First-principles data

Crystal	Symmetry	Case	Functional	Remark	Result
Br(ads) layer on Si/Ti-terminated TiSi₂(131) (C54 structure with a < b < c)	-	1.11 nm² cell	optB88-vdW//rev-vdW-DF2	not checked against measurements	mean formation energy per adsorbate at 0.9 per nm², against Br₂(g) -2.60 eV; mean formation energy per adsorbate at 1.8 per nm², against Br₂(g) -2.57 eV; mean formation energy per adsorbate at 2.7 per nm², against Br₂(g) -2.56 eV; mean formation energy per adsorbate at 4.5 per nm², against Br₂(g) -2.33 eV; mean formation energy per adsorbate at 5.4 per nm², against Br₂(g) -2.27 eV; mean formation energy per adsorbate at 7.2 per nm², against Br₂(g) -1.96 eV
gaseous MoCl2(PMe3)2	-	name: dichlorobis(trimethylphosphine)molybdenum	r2SCAN-D4//ωB97X-D3(BJ)	not checked against measurements; a ground state's spin is unsure	ionisation energy (vertical) 6.49 eV; adiabatic IP 5.71 eV; vertical electron affinity 0.40 eV; EA (adiabatic) 0.75 eV; anion VDE 1.04 eV
polar Pca2₁ phase of HfO₂ with 25 cat.% Ce	-	stress-free, one quasi-random Hf24Ce8O64 cell, uniform polarization reversal through the tetragonal structure	GGA-PBEsol	the same calculation in r2SCAN+rVV10 missed its lab check; the tetragonal structure is distorted; real films switch at far lower fields	Ec,int from the path's maximum slope, forward direction 7.2 MV/cm; intrinsic coercive field for backward switching, from the steepest slope of the energy path 6.0 MV/cm
interstitial H at the Σ5 (310)[001] symmetric tilt grain boundary in bcc Mo	-	one H atom per 0.31 nm² of boundary, pulled along its normal at 0 K with the lateral lattice held, 52-site bicrystal 5.2 Å across at its narrowest with boundaries 13 Å apart	r²SCAN	not checked against measurements; usually a few % past an instability	theoretical strength σth (maximum normal stress in tension) 27.2 GPa
a-Al₂O₃ (7.2 OH/nm²)	-	reaction O-H* + Mo(NtBu)2(NMe2)2 → O-Mo(NtBu)2(NMe2)* + HNMe2 (Mo(NtBu)2(NMe2)2 = bis(tert-butylimido)bis(dimethylamido)molybdenum) at a full inhibitor layer of aniline (bound by aniline + OH* → C6H6N* + H2O; 4.5 per nm²), less one molecule per cell,, 1.11 nm² cell, gas at 10 Pa	transition-state theory on r2SCAN+rVV10	not checked against measurements; crowded by its periodic images; from a constrained structure, not a true saddle; one patch of a glass that a learned potential made; the final products' energy is unknown; the slab has a lower form; with estimated vibrations	log10 of the net rate per site in s⁻¹ at 150 °C, ignoring competing reactions -70.6; log10 of the net rate per site in s⁻¹ at 250 °C, ignoring competing reactions -58.2; log10 of the net rate per site in s⁻¹ at 350 °C, ignoring competing reactions -49.8
coherently strained Pt on TiN(111) with a full O monolayer where the next N layer would sit	-	2 monolayers	r2SCAN+rVV10	an idealized termination	electronic work function (EWF) 5.86 eV; shortest adlayer–O(substrate) interatomic distance, first adlayer 2.16 angstrom; average Bader charge of the first-layer atoms 0.18 e; magnitude of the Hirshfeld spin population N↑ − N↓ per atom in the top layer 0.52 μB; top-layer d-band center, εd − EF -2.05 eV
amorphous In-Ga-Zn-O (In:Ga:Zn = 1:1:4)	-	Zn atom (with a share of the trapped electrons; neighbours O at 1.91, 1.99 and 2.10 Å; nearest metal Zn at 2.42 Å; 1.83 Å from the defect) at an O vacancy (charge 0; the missing O was bonded to 1 In and 3 Zn; nearest metals Zn at 1.5 Å, Zn at 1.7 Å, Zn at 1.8 Å, In at 2.3 Å and Zn at 3.3 Å)	LAK ΔSCF on r2SCAN geometries	not checked against measurements; a learned potential made the glass	core-electron binding energy shift ΔCEBE of Zn 2p from the Zn mean in the defect-free film 0.15 eV
process MoSF₂(g) + e⁻ → MoSF(g) + F⁺(g) + 2e⁻	-	-	CCSD(T)//ωB97X-D3(BJ)	not checked against measurements; some of this molecule's thresholds have a large triples correction	thermodynamic energy threshold E_thr at 0 K 22.61 eV
reaction PbBr₃(g) → PbBr₂(g) + Br(g)	-	-	r2SCAN-D4//ωB97X-D3(BJ)	not checked against measurements	bond cleavage energy at 0 K 1.07 eV
CH₂N* → CH₂* + N* on the Si-terminated CoSi₂(111) surface	-	-	rev-vdW-DF2	this method missed its lab check	forward barrier Ea,fwd, referenced to the adsorbed reactant 1.87 eV
monoclinic (P21/c) Hf0.5Zr0.5O2 with Mg on 3.12% of the cation sites and compensating vacancies on 1.56% of the O sites	-	clamped to the polar phase's (111) plane at +3% biaxial strain, in its own lowest orientation, one quasi-random Zr16Hf15MgO63 cell	HSE06 on r2SCAN+rVV10 geometries	not checked against measurements	energy referenced to the polar Pca21 film -46.2 meV per formula unit
NbN	P-6m2	vacancy-mediated migration of Si, on N's site, paired with a vacancy of N	r²SCAN	not checked against measurements	solute–vacancy binding energy (positive = attractive) 0.38 eV
rhombohedral BaTiO3	R3m	interstitial Cu	r2SCAN with HSE06 band edges	a lower state may be missing; less sure for a partly filled d or f shell; the host's gap is unsure	(3+/2+) triple donor level above the valence band 1.39 eV; (3+/2+) triple donor level below the conduction band 2.57 eV; (2+/+) double donor level above the valence band 2.59 eV; (2+/+) double donor level below the conduction band 1.37 eV
[1-210]-tilt (10-18) symmetric grain boundary in hexagonal close-packed ruthenium	-	-	r²SCAN	-	distance from the centre of the largest interstitial void to the nearest atomic nucleus 2.08 angstrom
Ge–Ba pair (neutral atoms, isolated)	-	lowest electronic state found	scalar-relativistic r2SCAN	-	HOMO eigenvalue at an interatomic distance of 0.3 Å -2.56 eV; HOMO eigenvalue at an interatomic distance of 0.35 Å -2.66 eV; HOMO eigenvalue at an interatomic distance of 0.4 Å -3.00 eV; HOMO eigenvalue at an interatomic distance of 0.45 Å -3.99 eV; HOMO eigenvalue at an interatomic distance of 0.5 Å -3.02 eV; HOMO eigenvalue at an interatomic distance of 0.6 Å -3.65 eV
chd adsorbed on Si-terminated Mo5Si3(110)	-	chd: 1,3-cyclohexadiene	rev-vdW-DF2	this method missed its lab check on binding energies	Gibbs adsorption energy within the harmonic approximation at 200 °C and 10 Pa -0.41 eV; Gibbs adsorption energy within the harmonic approximation at 300 °C and 10 Pa -0.12 eV; Gibbs adsorption energy within the harmonic approximation at 400 °C and 10 Pa 0.17 eV
a-SiO₂ (4.1 OH/nm²)	-	reaction O-H* + MoCl5 → O-MoCl4* + HCl at a full inhibitor layer of (tert-butyl)(dimethylamino)dimethylsilane (bound by SiMe2(tBu)(NMe2) + H* → SiC6H15* + C2H7N; 2.1 per nm²), less one molecule per cell,, 1.45 nm² cell	rev-vdW-DF2//r2SCAN+rVV10	not checked against measurements; one patch of a glass that a learned potential made; the slab has a lower form	ΔE‡ relative to the separated reactants 0.27 eV; activation energy Ea referenced to the adsorbed state 0.86 eV; increase in TS energy caused by the inhibitor, relative to the uninhibited surface, each at its best site 0.58 eV; ΔEr for forming the adsorbed products from the non-interacting reactants -0.29 eV; reaction energy between isolated reactants and isolated products 0.19 eV
N–Zn pair (neutral atoms, isolated)	-	lowest electronic state found, the interaction energy over the bare nuclei's repulsion	scalar-relativistic r2SCAN	not checked against measurements	φ(r = 0.4 Å) 0.111; φ(r = 0.45 Å) 0.0875; φ(r = 0.5 Å) 0.0691; φ(r = 0.6 Å) 0.0443; φ(r = 0.7 Å) 0.0297; φ(r = 0.8 Å) 0.0204
dissociation of adsorbed Ni(CH₃N(CH₃)CH₂C(CH₃)O) into adsorbed Ni and adsorbed CH₃N(CH₃)CH₂C(CH₃)O on Ni/Si-terminated NiSi(111)	-	-	rev-vdW-DF2	this method missed its lab check; the barrier may be too low, as DFT didn't follow the whole path	forward barrier Ea,fwd, referenced to the adsorbed reactant 0.74 eV
a-TiO₂ (4.1 OH/nm²)	-	reaction O-H* + Ru(EtCp)(dmpd) → O-Ru(EtCp)* + Hdmpd (Ru(EtCp)(dmpd) = (2,4-dimethylpentadienyl)(ethylcyclopentadienyl)ruthenium), 1.46 nm² cell, gas at 10 Pa	transition-state theory on rev-vdW-DF2//r2SCAN+rVV10	this method missed its lab check on sticking probabilities; a lower path may exist; one patch of a glass that a learned potential made	Ea(from adsorbed state, 250 °C) in the Arrhenius rate law 0.81 eV; log10 of the first-order rate constant for reaction of the adsorbed species, in s⁻¹, at 250 °C 4.0; log10 of the reverse rate constant in s⁻¹ at 250 °C 6.9; log10 of the forward rate per site in s⁻¹ at 250 °C, ignoring the reverse reaction 1.2
Si	-	Bi substitutional neighboring a C interstitial, charge +1, atom: C with 3 Si at 1.74 to 1.81 Å, part of the defect	HSE06 ΔSCF on r2SCAN geometries	such values missed their lab check; one k-point can split like atoms by about 0.3 eV	C 1s core-level binding energy shift relative to substitutional C on the Si site in charge state 0 -2.26 eV
dissociative ionization of gaseous HCOOH by electron impact to give HCO + OH⁺ + 2 e⁻	-	parent molecule: formic acid	B2GP-PLYP-D3(BJ)//ωB97X-D3(BJ)	this method's mean absolute error is over its lab check's limit	thermodynamic energy threshold E_thr at 0 K 17.48 eV
amorphous In-Ga-Zn-O (In:Ga:Zn = 3:2:1)	-	In atom (bonded to 5 O at 2.09 to 2.21 Å), defect-free, quenched sample 2	r2SCAN with semicore states	such values missed their lab check, which had only other elements; a learned potential made the glass; the sign means little, as η is near 1	C_Q(¹¹⁵In) 266 MHz
non-crystalline In-Ge oxide with In and Ge in a 5:1 molar ratio	-	-	DD-PBE0	a learned potential made the glass; not checked against measurements; larger cells give narrower gaps	calculated gap measured between the tail states 3.01 eV
low-density a-InGaZnO₄ model with ρ = 4.75 g·cm⁻³	-	Zn atom (bonded to 4 O; 3.08 Å from the defect) at an O vacancy holding one H (charge -1; as H on metal; the missing O was bonded to 1 In, 1 Ga and 2 Zn; nearest metals Zn at 1.7 Å, Ga at 2.0 Å, Zn at 2.3 Å, In at 2.5 Å and Zn at 3.2 Å)	HSE06 on r2SCAN geometries	such values missed their lab check; a learned potential made the glass; it may ionize in a larger cell; metals trap two of the electrons, and in HSE06 such forms are almost never as stable as charge +1; the sign means little, as η is near 1	⁶⁷Zn quadrupolar coupling constant C_Q 25.0 MHz
amorphous ternary oxide containing gallium and zinc in a mole ratio of 2 to 1	-	Ga atom (bonded to 4 O; 3.98 Å from the defect) at interstitial H (charge +1; as a hydroxyl; nearest metals Ga at 2.2 Å, Ga at 2.3 Å, Ga at 2.6 Å, Ga at 2.8 Å and Ga at 3.4 Å)	r²SCAN	not checked against measurements; a learned potential made the glass; without the cell's charged background, about 0.2 eV higher per unit of positive charge; with the core hole its sign may differ	initial-state Ga 1s core-level shift (CLS) from the mean Ga binding energy in the defect-free film 0.10 eV; initial-state Ga 1s core-level shift (CLS) from the same atom's binding energy in the pristine structure 0.06 eV
bare (-111) surface of monoclinic ZrO₂	-	surface Zr atom (bonded to 6 O; 1.4 Å below the surface's top heavy atom; one of 9 alike)	HSE06 ΔSCF on r2SCAN+rVV10 geometries	its lab check passed, but had no case like this; less sure for a transition metal in a compound	ΔBE(Zr 3d5/2) vs. the substrate peak 0.04 eV
an isolated pair of neutral Cu and Cs atoms	-	lowest electronic state found, classical scattering by the repulsive part of the potential, Cu striking Cs at rest, by laboratory energy	scalar-relativistic r2SCAN	not checked against measurements	nuclear stopping cross-section εn at an incident energy of 148 eV 285 eV Å²; nuclear stopping cross-section εn at an incident energy of 443 eV 547 eV Å²; nuclear stopping cross-section εn at an incident energy of 1478 eV 1030 eV Å²; nuclear stopping cross-section εn at an incident energy of 4434 eV 1640 eV Å²
cubic zinc-blende Al₀.₈₃Sc₀.₁₇N with 16.7% of the cations substituted by La	-	stress-free, one quasi-random Al32Sc8La8N48 cell	GGA-PBEsol	not checked against measurements	a-axis lattice constant 4.635 angstrom
cubic Sc₂O₃	Ia-3	Cl substituting for O, with the pure elements as reservoirs	HSE	not checked against measurements	defect formation enthalpy with the Fermi energy at midgap 3.26 eV; stable charge state q at midgap EF 1 e; charge-state +1 formation energy (EF at the VB maximum) 0.40 eV; charge-state 0 formation energy (EF at the VB maximum) 5.47 eV; charge-state -1 formation energy (EF at the VB maximum) 10.81 eV
reaction Ru(Cp)* → Ru* + (Cp)* on Ru/Si-terminated CsCl-type RuSi(110)	-	-	r2SCAN+rVV10//rev-vdW-DF2	this method puts whole depositions too far uphill	ΔE_rxn (species adsorbed separately) 1.57 eV
non-crystalline Ga₂O₃	-	O atom (neighbours Ga at 1.90 Å (which has 4 O), Ga at 2.00 Å (4 O), Ga at 2.12 Å (4 O), Ga at 2.14 Å (5 O); 2.28 Å from the defect) at an O vacancy (charge 0; the missing O was bonded to 3 Ga; nearest metals Ga at 1.5 Å, Ga at 1.7 Å, Ga at 2.0 Å, Ga at 2.8 Å and Ga at 3.1 Å), 1 eV broadening, energy scale calibrated to ZnO's measured peak	r2SCAN with a full core hole	such values missed their lab check; a learned potential made the glass	X-ray absorption onset E_onset at the O K edge (0.25 Mb criterion) 532.57 eV; O K-edge absorption centroid position in the 528–548 eV window 538.45 eV; O K-edge NEXAFS peak position (1st of 2) 534.3 eV; E_peak (O K-edge XAS, 2nd of 2 peaks) 536.9 eV